Crystal  System  Theory  Remark  Trap level Et(+1/0) above EV of monoclinic HfO2 [eV]
F-decorated V_O near the interface between the (001) face of monoclinic HfO2 and amorphous SiO2  2.0 Å into the a-SiO2 from interface 1  r2SCAN  one site in one model; one charge is only metastable; the passivant doesn't stay bonded at the defect; the same calculation in HSE06 missed its lab check  4.75